- bare amorphous InGaZnO4, surface Ga atom (bonded to H and 3 O; 1.9 Å below the adsorbate-free surface's top heavy atom) beside reacted SiH3(NMe2) (split into C2H8NSi (on O and Zn) and H (on Ga)), coverage 0.86 per nm²: HSE06 ΔSCF on r²SCAN+rVV10 geometries (remark: its lab check passed, but had no case like this; one small patch, and a learned potential made the glass; other products may be lower) Ga 2p3/2 chemical shift referenced to the substrate's own Ga 2p3/2 line -0.13 eV
- bare (10-10) face of GaN, surface Ga atom (bonded to 3 N, and to S of the adsorbate; 0.1 Å above the adsorbate-free surface's top heavy atom) beside reacted H2S (split into SH (on Ga) and H (on N)), surface concentration Γ = 1.01 nm⁻²: PBEsol ΔSCF on r²SCAN+rVV10 geometries (remark: its lab check passed, but had no case like this; other products may be lower) Ga 2p3/2 chemical shift referenced to the substrate's own Ga 2p3/2 line 0.38 eV